Computed values

compound  symmetry  method  theoretical maximum bandgap in the neighbourhood of the Fermi energy [eV]  theoretical gap between the highest occupied and lowest unoccupied levels [eV]
zinc titanium nitride (ZnTiN2)  I-42d, No. 122  PBEsol  1.627  1.627